Calculated properties

* Al7BN8 (space group Cm), Y on B's site, an ordered alloy: HSE06 hybrid DFT (remark: this charge state isn't settled) shortest Y–N separation, defect charge 0 2.19 Å, displacement of Y from the lattice site in charge state 0 0.19 Å, shortest Y–N separation, defect charge -2 2.17 Å, displacement of Y from the lattice site in charge state -2 0.17 Å
* GaAl7N8 (space group Cm), Y on Ga's site, an ordered alloy: DD-RSH-CAM shortest Y–N separation, defect charge +1 2.14 Å, displacement of Y from the lattice site in charge state +1 0.16 Å, shortest Y–N separation, defect charge 0 2.14 Å, displacement of Y from the lattice site in charge state 0 0.06 Å